GGA-PBEsol run on CdSnZn₂Te₄ in I4̄, no. 82 finished: cell volume per atom = 33.2 Å³ per atom
HSE run on HfOs₄Zn₂Ge in P4/mmm, no. 123 finished: elastic constant C33 = 351.5 GPa, elastic constant C44 = 146.4 GPa, polycrystalline Poisson's ratio ν (Hill average) = 0.304, longitudinal wave speed c_L in a polycrystal = 4.896 km s⁻¹, isotropic aggregate V_S = 2.598 km s⁻¹, elastic Debye temperature θ_D = 354.5 K
HSE03 run on PtNi₃S₆ in R3̄, no. 148, R3̄-ordered, unlike-pair fraction 50% finished: density of states N(E) averaged over approximately E_F ± 0.4 eV = 0.450 states/eV per atom
HISS run on Cs₂MnF₄ in I4/mmm, no. 139 (remark: not the ground state) finished: m_h* (harmonic average over directions) = 1.134 m₀, isotropic shear modulus μ (Hill approximation) = 15.70 GPa, E_Hill = 40.98 GPa, elastic constant C11 = 66.11 GPa, elastic constant C12 = 25.31 GPa, elastic constant C13 = 21.02 GPa
TM run on MgHfPtZn in P4/nmm, no. 129 finished: computed energy band gap = 0.00 eV
HSE run on LaHfSbO6 in P312 finished: computed energy band gap = 5.23 eV
GGA-PBEsol run on Ni₃Au₄ in I4/mmm, no. 139, under uniaxial strain of -1.2% in the [100] direction finished: density of states N(E) averaged over approximately E_F ± 0.2 eV = 0.964 states/eV per atom, spin polarization near the Fermi level = -40.44 %, largest single-site spin moment (m_max) = 0.500 μB, E_strain = 0.249 meV per atom, uniaxial tensile stress (negative in compression) = -0.509 GPa
r²SCAN run on CrCu2 in I4/mmm (remark: not the ground state; doubtful) finished: formation energy per atom = 0.34 eV/atom